DFT results

ClO3TeY3 [R3m] by r²SCAN → volume 19.4 Å³/atom
CuSnOF7 [P-1] by r2SCAN+rVV10 → volume 12.5 Å³/atom
BeSnBi2 [P-1] by r2SCAN+rVV10 → density 8.00 g/cm³, energy above competing phases 81 meV/atom, cohesive energy 3.03 eV/atom, states at Fermi level 0.15 per eV per atom
gold ruthenium oxide Au2RuO3 [P-31m] by r²SCAN → volume 13.9 Å³/atom
K2CrSe3 [C2/c] by r2SCAN+rVV10 → shear modulus 10 GPa, Young's modulus 28 GPa
Zn8Se7S [P-42m] by HSE06 → magnetic moment 0.00 μB/atom
vanadium oxide V3O4 [C2/c] by r2SCAN+U → magnetic moment 0.00 μB/atom
copper tantalum fluoride CuTaF8 [P2_1] by r2SCAN+rVV10 → volume 12.9 Å³/atom
LaBiHfO5 [P-4], no spin by r2SCAN+rVV10 → density 8.50 g/cm³, cohesive energy 6.54 eV/atom
Mn-Cu-In compound Mn2CuIn [F-43m], (331) surface by r²SCAN → surface energy 1.27 J/m2
Cu2IrRe2RhS8 (001) [I-42m] by r²SCAN (remark: may be polar) → surface energy 0.91 J/m2
zinc osmium oxide Zn2Os2O7 [I4_122] by r²SCAN → volume 11.3 Å³/atom
BiSc3O6 [Pc] by r2SCAN+rVV10 → density 5.92 g/cm³, energy above competing phases 42 meV/atom, cohesive energy 6.46 eV/atom
copper scandium oxide CuSc3O5 [C2/m] by r²SCAN → density 4.00 g/cm³, energy above competing phases 103 meV/atom, cohesive energy 6.55 eV/atom
cesium iron telluride CsFeTe2 [I-4m2] by r2SCAN+rVV10 → largest atomic moment 3.43 μB, magnetisation 0.00 T, lead of parallel spins over the best other order -376 meV per magnetic atom
ReRu [P-6m2] by r²SCAN → magnetic moment 0.00 μB/atom
Y5C3P [C2/m] by r²SCAN → magnetic moment 0.00 μB/atom
copper indium phosphide Cu6InP3 [R3m] by r2SCAN+rVV10 → formation energy -0.03 eV/atom
Cu4O4SSe [P4/n] by r2SCAN+rVV10 → volume 15.2 Å³/atom
beryllium iron sulfide BeFeS2 [R3m] by r²SCAN → bulk modulus 75 GPa
LiBe4P3 [Cm] by r²SCAN → density 2.08 g/cm³, energy above competing phases 26 meV/atom, cohesive energy 3.80 eV/atom
ordered Ta0.5Nb0.5SiN3 [P2_1] by r²SCAN → formation energy -1.14 eV/atom
barium nickel oxide Ba3Ni2O5 [P4/mmm] by r2SCAN+U → largest atomic moment 1.62 μB, magnetisation 0.00 T, lead of parallel spins over the best other order -111 meV per magnetic atom
GeH6K2 (211) [Fm-3m] by r²SCAN → ionization potential 4.22 eV